Computed values

[PBE+D3(BJ)] Hg2ZnTe3 in C2: density = 8.153 g/cm³, mean distance to the nearest neighbour = 2.697 Å, lattice constant a = 7.442 Å, lattice constant b = 4.591 Å, lattice constant c = 10.14 Å, β of the conventional cell = 92.62 °
[PBEsol] Zr2V3Mn in R-3m: density = 7.011 g/cm³, mean distance to the nearest neighbour = 2.610 Å, lattice constant a = 5.204 Å, lattice constant c = 11.82 Å, mean distance from the Mn site to its 6 nearest neighbours = 2.478 Å
[PBE] SiPN3 in Amm2: density = 3.037 g/cm³, mean distance to the nearest neighbour = 1.673 Å, lattice constant a = 2.736 Å, lattice constant b = 5.118 Å, lattice constant c = 7.892 Å, mean distance from the Si site to its 5 nearest neighbours = 1.828 Å
[r²SCAN] NiFe9 in P-6m2: density = 7.845 g/cm³, mean distance to the nearest neighbour = 2.517 Å, lattice constant a = 2.517 Å, lattice constant c = 21.65 Å, mean distance from the Fe site to its 12 nearest neighbours = 2.567 Å
[PBE] Cd5S2Se2Te in I-4m2: density = 5.142 g/cm³, mean distance to the nearest neighbour = 2.654 Å, lattice constant a = 4.385 Å, lattice constant c = 30.62 Å, mean distance from the Cd site to its 4 nearest neighbours = 2.677 Å
[PBE] Pd5PtGeSi2 in Amm2: density = 10.54 g/cm³, mean distance to the nearest neighbour = 2.483 Å, lattice constant a = 3.619 Å, lattice constant c = 6.637 Å, mean distance from the Pt site to its 12 nearest neighbours = 2.822 Å
[r²SCAN] Sr2HfSnO6 in I4/m: density = 7.018 g/cm³, mean distance to the nearest neighbour = 2.171 Å, lattice constant a = 5.717 Å, lattice constant c = 8.230 Å, mean distance from the Hf site to its 6 nearest neighbours = 2.060 Å
[PBE] Al2GaP2As in Cm: density = 3.317 g/cm³, mean distance to the nearest neighbour = 2.400 Å, lattice constant a = 14.64 Å, lattice constant b = 3.938 Å, lattice constant c = 9.406 Å, β of the conventional cell = 105.8 °